OH-terminated amorphous SiO2 (4.1 OH nm⁻²), reaction O-H* + MoCp2H2 → O-MoH(C5H5)2* + H2 (MoCp2H2 = bis(cyclopentadienyl)dihydridomolybdenum) at a full inhibitor layer of (dimethylamino)trimethylsilane (bound by SiMe3(NMe2) + H* → SiC3H9* + C2H7N; 2.8 per nm²), at a gas pressure of 10 Pa, in a 1.45 nm² simulation cell by transition-state theory on optB88-vdW//r²SCAN+rVV10 (remark: not checked against measurements; from a constrained structure, not a true saddle; one patch of a glass that a learned potential made; the slab has a lower form; with estimated vibrations) → log k (base 10, k in s⁻¹) for the surface reaction from the adsorbed state at 250 °C -21.1